[r²SCAN] Ga5CoDy (P4/mmm): mean Bader basin volume (Dy) = 15.7 Å³, mean Bader basin volume (Co) = 13.9 Å³, mean Bader basin volume (Ga) = 17.6 Å³
[r²SCAN] Pt2V3Nb3 (Pmm2): mean Bader basin volume (Nb) = 14.7 Å³, mean Bader basin volume (V) = 11.8 Å³, mean Bader basin volume (Pt) = 23.4 Å³
[r²SCAN] Er11In6Si4 (I4/mmm): mean Bader basin volume (Er) = 18.0 Å³, mean Bader basin volume (In) = 31.4 Å³, mean Bader basin volume (Si) = 31.7 Å³
[r2SCAN+rVV10] ordered Hg0.5Cd0.5S (Pmn21): mean Bader basin volume (Hg) = 25.1 Å³, mean Bader basin volume (Cd) = 20.5 Å³, mean Bader basin volume (S) = 27.8 Å³
[r²SCAN] InNi2Y2 (P4/mbm): mean Bader basin volume (Y) = 15.7 Å³, mean Bader basin volume (Ni) = 20.3 Å³, mean Bader basin volume (In) = 27.6 Å³
[r²SCAN] NbSc2Ba3O9 (P-3m1): mean Bader basin volume (Ba) = 22.0 Å³, mean Bader basin volume (Sc) = 8.2 Å³, mean Bader basin volume (Nb) = 8.8 Å³, mean Bader basin volume (O) = 13.5 Å³
[r²SCAN] Sn2Cu9Sc (R-3m): mean Bader basin volume (Sc) = 11.7 Å³, mean Bader basin volume (Cu) = 13.2 Å³, mean Bader basin volume (Sn) = 20.0 Å³
[r2SCAN+rVV10] La2Te2S (Cmc21): mean Bader basin volume (La) = 23.2 Å³, mean Bader basin volume (Te) = 46.1 Å³, mean Bader basin volume (S) = 27.4 Å³
[r2SCAN+rVV10] HfMgBa2Se5 (Cmc21): mean Bader basin volume (Ba) = 26.8 Å³, mean Bader basin volume (Mg) = 6.6 Å³, mean Bader basin volume (Hf) = 13.9 Å³, mean Bader basin volume (Se) = 36.1 Å³
[r2SCAN+rVV10] K8Sb2Se (Immm): mean Bader basin volume (K) = 25.5 Å³, mean Bader basin volume (Sb) = 73.2 Å³, mean Bader basin volume (Se) = 59.8 Å³
[r²SCAN] HfZrMoPd (F-43m): mean Bader basin volume (Hf) = 14.7 Å³, mean Bader basin volume (Zr) = 14.1 Å³, mean Bader basin volume (Mo) = 22.2 Å³, mean Bader basin volume (Pd) = 21.4 Å³
[r2SCAN+rVV10] KTbGeS4 (P21): mean Bader basin volume (K) = 21.6 Å³, mean Bader basin volume (Tb) = 16.3 Å³, mean Bader basin volume (Ge) = 12.0 Å³, mean Bader basin volume (S) = 31.1 Å³
[r²SCAN] Mg2ScLa3 (P4/mmm): mean Bader basin volume (La) = 32.8 Å³, mean Bader basin volume (Sc) = 32.5 Å³, mean Bader basin volume (Mg) = 29.1 Å³
[r²SCAN] Sr2Pt3SnGe4 (P-4m2): mean Bader basin volume (Sr) = 18.1 Å³, mean Bader basin volume (Pt) = 25.3 Å³, mean Bader basin volume (Sn) = 22.5 Å³, mean Bader basin volume (Ge) = 18.2 Å³
[r²SCAN] Al2RaSi2O8 (P-3): mean Bader basin volume (Ra) = 29.3 Å³, mean Bader basin volume (Al) = 3.5 Å³, mean Bader basin volume (Si) = 2.8 Å³, mean Bader basin volume (O) = 18.0 Å³
[r²SCAN] Ru5CoNb2B2 (P4/mbm): mean Bader basin volume (Nb) = 12.6 Å³, mean Bader basin volume (Co) = 10.8 Å³, mean Bader basin volume (Ru) = 15.2 Å³, mean Bader basin volume (B) = 7.1 Å³
[r²SCAN] Al4PdRh3 (P4/mmm): mean Bader basin volume (Rh) = 21.7 Å³, mean Bader basin volume (Pd) = 21.0 Å³, mean Bader basin volume (Al) = 5.4 Å³
[r²SCAN] AgSr2Si (P21/m): mean Bader basin volume (Sr) = 22.6 Å³, mean Bader basin volume (Ag) = 35.9 Å³, mean Bader basin volume (Si) = 39.4 Å³
[r²SCAN] ZnHfGe (P4/nmm): mean Bader basin volume (Hf) = 15.4 Å³, mean Bader basin volume (Zn) = 13.9 Å³, mean Bader basin volume (Ge) = 21.1 Å³
[r²SCAN] Au2SnGe (R-3m): mean Bader basin volume (Au) = 23.9 Å³, mean Bader basin volume (Sn) = 20.3 Å³, mean Bader basin volume (Ge) = 16.3 Å³
[r²SCAN] Ag3YSe3 (R-3): mean Bader basin volume (Ag) = 20.5 Å³, mean Bader basin volume (Y) = 15.3 Å³, mean Bader basin volume (Se) = 29.7 Å³
[r²SCAN] Au10MgSr (Pmmm): mean Bader basin volume (Sr) = 19.0 Å³, mean Bader basin volume (Mg) = 9.0 Å³, mean Bader basin volume (Au) = 22.0 Å³
[r²SCAN] AlRh5Mn2B2 (P4/mbm): mean Bader basin volume (Mn) = 10.8 Å³, mean Bader basin volume (Rh) = 16.8 Å³, mean Bader basin volume (Al) = 5.4 Å³, mean Bader basin volume (B) = 6.7 Å³
[r²SCAN] IrMgP (Pnma): mean Bader basin volume (Mg) = 5.4 Å³, mean Bader basin volume (Ir) = 22.0 Å³, mean Bader basin volume (P) = 17.0 Å³